First-principles data

Within r2SCANh, Ba2InSbO6 (Fm-3m) is found to have a formation energy of -2.42 eV per atom.
Within r2SCAN, CaZrTeO6 (P312) is found to have a calculated band gap of 3.44 eV.
Within r2SCAN+U fit to orders, Monte Carlo, Cd₂Mn₃O₈ (C2/m) (transition: Curie) is found to have a Curie temperature by the fit to orders of 47 K.
Within HSE06, I₂O₅ (Fdd2) is found to have a calculated band gap of 4.68 eV.
CaMn₂N₂ (P4₂/nmc) was studied in r2SCAN, where its calculated band gap equals 0.69 eV.
Na₄Fe₂BeAs₄ (I4̄2m) (transition: Néel) was studied in r2SCAN linear response, where its mean-field Néel temperature by linear response equals 1242 K, its Curie-Weiss temperature by linear response equals -1201 K, its magnon bandwidth by linear response equals 187 meV and its magnon speed by linear response equals 77.2 km/s.
Within a learned potential, which relaxed it where DFT didn't, Zr2Rh5BeB2 (P4/mbm) is found to have a volume, as a learned potential alone relaxes it of 12.71 Å³ per atom, a formation energy, as a learned potential alone relaxes it of -0.792 eV per atom and an energy above rivals, as a learned potential alone relaxes it of 62 meV per atom.
Ca₂Be₂SiN₄ (P2₁) (spin-restricted) was studied in PBE, where its formation energy equals -1.01 eV per atom.
Within r2SCAN+D4, AuAsTe (Pca2₁) is found to have a volume of 26.0 Å³ per atom.
Within r2SCAN, harmonic, ZnBe₅N₄ (P3m1) is found to have a lowest optical phonon at Γ (negative if imaginary) by r2SCAN of 126 cm⁻¹, a highest phonon at Γ without the LO shift by r2SCAN of 1096 cm⁻¹, a lowest phonon among the waves that double the cell (negative if imaginary) by r2SCAN of 73 cm⁻¹, a most imaginary phonon (negative, or 0 if there is none) by r2SCAN of 0 cm⁻¹, a top of the phonon spectrum by r2SCAN of 1140 cm⁻¹ and a mean phonon frequency by r2SCAN of 557 cm⁻¹.
BaTe2O7 (Imma) was studied in PBE, where its formation energy equals -1.30 eV per atom.
Within r2SCAN+rVV10, TlInP2 (P-421m) is found to have a bulk modulus of 36 GPa.
Within PBE, Ba2(BO3)(NO3) (Pmmn) (compare: mixture) is found to have a volume in PBE of 14.15 Å³ per atom and a formation energy in PBE of -1.968 eV per atom.
UFeSi2 (P21/m) (no spin) was studied in r2SCAN, where its formation energy equals -0.31 eV per atom.
Within a learned potential, on a structure that the potential relaxed and DFT didn't, HfPt2Be (P63/mmc) is found to have a volume by a learned potential, on a structure that it relaxed and DFT didn't of 15.42 Å³ per atom, a formation energy by a learned potential, on a structure that it relaxed and DFT didn't of -0.917 eV per atom and an energy above rivals by a learned potential, on a structure that it relaxed and DFT didn't of 111 meV per atom.
Y4NiAs (P21/m) was studied in r2SCAN, where its density equals 5.51 g/cm³, its energy above competing phases equals 91 meV/atom, its cohesive energy equals 4.65 eV/atom and its states at Fermi level equals 0.76 per eV per atom.
BaSrFe₂O₆ (R3̄m) was studied in r2SCAN, where its density equals 5.75 g/cm³, its energy above competing phases equals 17 meV/atom and its cohesive energy equals 5.28 eV/atom.
Pb₆Mg₂Ge₁₁O₃₀ (P3) was studied in r2SCAN+rVV10, where its bulk modulus equals 60 GPa.
Tl₃Ge₂F₁₁ (I4/mmm) was studied in r2SCAN, where its calculated band gap equals 5.46 eV.
Within r2SCAN, LiMgPt₂ (I4/mmm) is found to have a net magnetic moment of 0.00 μB per atom.
Within r2SCAN, Sr₃Pt₃Bi₄ (I4̄3d) is found to have a formation energy of -0.72 eV per atom.
MnB2O4 (C2221) was studied in r2SCAN+U, where its density equals 3.93 g/cm³.
Within PBE0, Mn₃CrO₆ (Ia3̄) is found to have a net magnetic moment of 0.00 μB per atom.
Within PBE, Ba₂LuBiO₆ (I4/m) is found to have a calculated least direct gap of 1.67 eV.
Within r2SCAN+rVV10, Na₂TiBr₆ (R3) is found to have a calculated least direct gap of 1.90 eV.
Within r2SCAN, CaCd2Ge2 (I4/mmm) is found to have a net magnetic moment of 0.00 μB per atom.
Rb2LiYF6 (Fm-3m) was studied in HSE06, where its calculated band gap equals 9.22 eV.
SrO (P6₃/mmc) was studied in DD-r2SCANH with spin-orbit coupling, where its calculated band gap equals 5.96 eV. Experimentally, SrO (NaCl type, Fm-3m) has a band gap of 6.0 eV (approximate).
Within G0W0 with the Bethe-Salpeter equation (from r2SCAN), CsPH₂ (Amm2) is found to have an energy of the lowest direct exciton by G0W0 and the Bethe-Salpeter equation of 3.50 eV and a calculated binding energy of the exciton that the optical gap counts of 0.72 eV.
Within DD-r2SCANH with spin-orbit coupling, LuMoO4(OH) (C2/c) is found to have an excess of the least direct gap over the band gap by DD-r2SCANH of 0.00 eV.
Cu2CoO4 (P-1) was studied in r2SCANh, where its net magnetic moment equals 0.00 μB per atom.
TlOCl (R3̄m) was studied in rev-vdW-DF2, where its net magnetic moment equals 0.00 μB per atom.